First-principles data

Crystal; Symmetry; Theory; Result
monoclinic CeGeOSe2; P21/m; DFT-r2SCAN; "4p orbital population per Ge atom (occupied states) 1.7; normalized first moment of the occupied Ge 4p projected density of states about E_F -3.40 eV; 2p orbital population per O atom (occupied states) 4.6; normalized first moment of the occupied O 2p projected density of states about E_F -4.35 eV; 4p orbital population per Se atom (occupied states) 4.4; normalized first moment of the occupied Se 4p projected density of states about E_F -2.65 eV"
K2ThO3; C2/m; DFT-r2SCAN; "3p orbital population per K atom (occupied states) 6.0; occupied K 3p band center relative to the valence band maximum -12.25 eV; 6d orbital population per Th atom (occupied states) 1.5; occupied Th 6d band center relative to the valence band maximum -1.77 eV; 5f orbital population per Th atom (occupied states) 0.7; occupied Th 5f band center relative to the valence band maximum -0.75 eV"
orthorhombic yttrium indium gallium oxide (Y4InGaO); Cmcm; DFT-r2SCAN; "4d orbital population per Y atom (occupied states) 1.8; normalized first moment of the occupied Y 4d projected density of states about E_F -2.17 eV; 5s orbital population per In atom (occupied states) 1.2; normalized first moment of the occupied In 5s projected density of states about E_F -5.66 eV; 5p orbital population per In atom (occupied states) 2.7; normalized first moment of the occupied In 5p projected density of states about E_F -1.47 eV"
tetragonal Ca-Pd-Au-Ga compound Ca2Pd4AuGa3; P-4m2; DFT-r2SCAN; "4d orbital population per Pd atom (occupied states) 9.4; normalized first moment of the occupied Pd 4d projected density of states about E_F -3.31 eV; 5d orbital population per Au atom (occupied states) 9.7; normalized first moment of the occupied Au 5d projected density of states about E_F -4.67 eV; 4s orbital population per Ga atom (occupied states) 1.4; normalized first moment of the occupied Ga 4s projected density of states about E_F -6.48 eV"
Ba2In4GaSn3; P-4m2; DFT-r2SCAN; "5p orbital population per Sn atom (occupied states) 2.9; normalized first moment of the occupied Sn 5p projected density of states about E_F -3.00 eV"
monoclinic Ba2Bi2O2Se3; C2/m; r²SCAN+rVV10; "2p orbital population per O atom (occupied states) 5.2; occupied O 2p band center relative to the valence band maximum -2.62 eV; 4p orbital population per Se atom (occupied states) 4.9; occupied Se 4p band center relative to the valence band maximum -1.79 eV"
Ba2Ag2TeSe2; C2/m; r²SCAN+rVV10; "5p orbital population per Te atom (occupied states) 5.2; occupied Te 5p band center relative to the valence band maximum -1.49 eV; 4p orbital population per Se atom (occupied states) 5.3; occupied Se 4p band center relative to the valence band maximum -1.97 eV"
triclinic C10H12AgN7O3; P-1; r²SCAN+rVV10; "2p orbital population per N atom (occupied states) 3.2; occupied N 2p band center relative to the valence band maximum -5.15 eV; 1s orbital population per H atom (occupied states) 0.6; occupied H 1s band center relative to the valence band maximum -6.38 eV"
cubic barium platinum indium oxide (Ba6PtIn2O); Fm-3m; DFT-r2SCAN; "5p orbital population per In atom (occupied states) 3.1; normalized first moment of the occupied In 5p projected density of states about E_F -0.66 eV; 2p orbital population per O atom (occupied states) 5.3; normalized first moment of the occupied O 2p projected density of states about E_F -4.12 eV"
YCrTaO6; P-31c; r²SCAN+U; "2p orbital population per O atom (occupied states) 4.9; occupied O 2p band center relative to the valence band maximum -2.88 eV"
monoclinic scandium tungsten germanide (Sc2W3Ge4); P21/c; DFT-r2SCAN; "3d orbital population per Sc atom (occupied states) 2.0; normalized first moment of the occupied Sc 3d projected density of states about E_F -2.59 eV; 5d orbital population per W atom (occupied states) 5.2; normalized first moment of the occupied W 5d projected density of states about E_F -2.94 eV; 4s orbital population per Ge atom (occupied states) 1.3; normalized first moment of the occupied Ge 4s projected density of states about E_F -10.02 eV"
Ag2Rh2TiS6; C2/m; DFT-r2SCAN; "4d orbital population per Ag atom (occupied states) 9.8; occupied Ag 4d band center relative to the valence band maximum -3.56 eV; 4d orbital population per Rh atom (occupied states) 7.8; occupied Rh 4d band center relative to the valence band maximum -2.73 eV; 3d orbital population per Ti atom (occupied states) 2.5; occupied Ti 3d band center relative to the valence band maximum -3.36 eV"
monoclinic cesium potassium indium bromide (CsK2In3Br6); C2/m; r²SCAN+rVV10; "5p orbital population per Cs atom (occupied states) 5.9; occupied Cs 5p band center relative to the valence band maximum -7.68 eV; 3p orbital population per K atom (occupied states) 6.0; occupied K 3p band center relative to the valence band maximum -13.06 eV; 5s orbital population per In atom (occupied states) 1.9; occupied In 5s band center relative to the valence band maximum -2.61 eV"
tetragonal yttrium ruthenium antimonide (Y5Ru2Sb); I4/mcm; DFT-r2SCAN; "4d orbital population per Y atom (occupied states) 2.0; normalized first moment of the occupied Y 4d projected density of states about E_F -1.91 eV; 4d orbital population per Ru atom (occupied states) 7.5; normalized first moment of the occupied Ru 4d projected density of states about E_F -1.85 eV; 5s orbital population per Sb atom (occupied states) 1.5; normalized first moment of the occupied Sb 5s projected density of states about E_F -9.84 eV"
Chevrel-phase SnMo6Se8; -; DFT-r2SCAN; "5s orbital population per Sn atom (occupied states) 1.9; normalized first moment of the occupied Sn 5s projected density of states about E_F -6.31 eV; 5p orbital population per Sn atom (occupied states) 1.6; 4d orbital population per Mo atom (occupied states) 5.2; normalized first moment of the occupied Mo 4d projected density of states about E_F -2.40 eV; 4p orbital population per Se atom (occupied states) 4.4"
orthorhombic Y-Ni-Zn compound YNiZn; Pnma; DFT-r2SCAN; "4d orbital population per Y atom (occupied states) 2.4; normalized first moment of the occupied Y 4d projected density of states about E_F -2.21 eV; 3d orbital population per Ni atom (occupied states) 9.0; normalized first moment of the occupied Ni 3d projected density of states about E_F -1.80 eV; 3d orbital population per Zn atom (occupied states) 9.9; normalized first moment of the occupied Zn 3d projected density of states about E_F -7.23 eV"